{"compound": "Mo3IrAgAl3", "space_group": "P3m1", "method": "r²SCAN", "density ρ [g/cm³]": 8.458, "mean nearest-neighbor separation [angstrom]": 2.601, "unit cell dimension a [angstrom]": 4.316, "cell length c [angstrom]": 8.139, "mean Ag-site bond distance (CN = 8) [angstrom]": 2.708}
{"compound": "V2Mn3Al", "space_group": "Cmmm", "system": "+1.6% [100] uniaxial strain, lateral dimensions fixed", "method": "PBEsol", "remark": "doubtful", "frequency of the lowest Γ-point optical mode (negative values denote imaginary frequencies) [cm⁻¹]": 176.8}
{"compound": "ordered Sr0.5Ba0.5F2", "space_group": "R-3m", "method": "HSE06+BSE", "E_b^exc of the direct-exciton ground state [eV]": 1.197, "energy of the first bright exciton [eV]": 7.594, "refractive index at λ = 589 nm from the Bethe–Salpeter equation": 1.557}
{"compound": "NiO", "space_group": "P3m1", "method": "PBEsol+SOC", "magnetic moment [Bohr magnetons per atom]": 0.89}
{"compound": "ordered CdS0.5Se0.5", "space_group": "P6_3mc", "method": "LDA", "remark": "doubtful: it includes the strain energy of another functional's geometry", "ΔH_f [eV per atom]": -0.58}
{"compound": "L1₂-ordered Pt3Ag", "system": "-0.8% axial strain in the [001] direction", "method": "PBEsol", "frequency of the lowest Γ-point optical mode (negative values denote imaginary frequencies) [cm⁻¹]": 122.8}
{"compound": "ordered Hf0.5Zr0.5Cu", "space_group": "P4mm", "method": "PBEsol", "elastic stiffness constant C13 [GPa]": 113.0, "elastic stiffness constant C33 [GPa]": 190.2, "elastic stiffness constant C44 [GPa]": 72.45, "Drude ħω_p (rms average over x, y and z) [eV]": 4.948, "bare in-plane plasma frequency ω_p,ab [eV]": 5.214, "c-axis Drude plasma frequency [eV]": 4.366}
{"compound": "Rb2NaTlI4", "space_group": "P2/m", "method": "AK13", "remark": "doubtful", "hole effective mass (harmonic mean over directions) [m_0]": 1.764}